Crystal, Symmetry, System, Method, Remark, Calculated band gap [eV]
KCuH2, C2/m, "(110) surface, 8.3 Å film", DFT-LDA, -, 1.5
Hf3RhS6(11-20) surface, R-3, film thickness 6.1 Å, HSE03, -, 0.0
As2Sr3(1 0 0) surface, Immm, film thickness 6.8 Å, HISS, -, 0.0
CuLaPdSn2(1 0 0) surface, P21/m, film thickness 9.1 Å, r2SCAN meta-GGA, -, 0.0
chalcopyrite BCuSe2, -, -, GGA-PBEsol, -, 1.4
AuBaNiSn2(1 0 0) surface, P4/nmm, film thickness 4.7 Å, HSE06 hybrid DFT, -, 0.0
As2La3P(0 0 1) surface, Immm, film thickness 6.4 Å, HSE06 hybrid DFT, "doubtful: the run may have ended in a false, metastable or unconverged electronic or spin state", 0.0
Ti7Ni6, R-3m, "(10-11) surface, 4.1 Å film", HISS, -, 0.0
CaCuMg(1 0 0) surface, Pbcm, film thickness 17.1 Å, HSEsol, -, 0.0
BaSiSr, Pnma, -, r2SCAN meta-GGA, -, 0.2
AuFe2Pd3, P4/mmm, -, HSE06 hybrid DFT, -, 0.0
ordered Al0.5In0.5As0.25Sb0.75, C2, -, HSE12, -, 1.3